Computed values

According to PBE, Ta2AsP in P-6m2 has a volume of 16.7 A^3/atom.

According to r2SCAN, BaZnAsF in P4/nmm (-2.4% axial strain in the [100] direction) has a volume of 21.2 A^3/atom.

According to LDA, the Ru-Pt-Pd-Ni compound RuPtPdNi in Pmmm (+1.5% shear, axes [001] and [010]) has a calculated energy gap of 0.00 eV.

At the r2SCAN level, scandium indium aluminum nitride (Sc3InAlN5) in Cm (in the unit cell of Sc3GaAlN5) (remark: without LO-TO splitting) shows a highest-frequency Γ mode without LO–TO splitting of 706 cm^-1.

According to PBE, a sheet of ScSbTe3 has a heat of formation of -0.65 eV atom⁻¹.

According to PBE, Si5C2Ge3 in I-4m2 has a heat of formation of 0.29 eV atom⁻¹.

At the PBE level, MoPN3 in Amm2 (remark: doubtful) shows a D(E) averaged from about 0.2 eV below to about 0.2 eV above EF of 0.177 states/eV per atom.

At the optB86b-vdW level, magnesium zinc oxide (Mg2ZnO3) in P-6m2 shows a heat of formation of -2.45 eV atom⁻¹.

At the PBE level, tungsten(VI) oxide in P-42_1m shows a calculated energy gap of 1.19 eV. Experiment gives WO3 (P21/c) a band gap of 2.6 eV.

According to r2SCAN+rVV10, BST50 in Pmm2 has a volume of 12.3 A^3/atom.

According to PBE, hafnium titanium nitride (Hf3Ti2N5) in C2/m has a D(E) averaged from about 0.2 eV below to about 0.2 eV above EF of 0.396 states/eV per atom.

At the PBE level, Fe4P in Pm-3m (remark: doubtful) shows a c11 of 231.4 GPa, a c12 of 25.03 GPa and a c44 of -38.78 GPa.